Computed values

TASK on r2SCAN geometries run on rutile GeO2 (P42/mnm) with Ta on 6.25% of the Ge sites (2.2×10²¹ cm⁻³), periodic array of neutral dopants, at the undoped r2SCAN lattice, no spin-orbit coupling (remark: not checked against measurements) finished: mean energy of the majority-spin Ta d level in the conduction band (above the valence band edge) = 5.41 eV, bottom of the majority-spin Ta d level in the conduction band (above the valence band edge) = 5.02 eV, top of the majority-spin Ta d level in the conduction band (above the valence band edge) = 5.69 eV, filling of the majority-spin Ta d level in the conduction band = 0.0 %, share on Ta of the majority-spin Ta d level in the conduction band = 69 %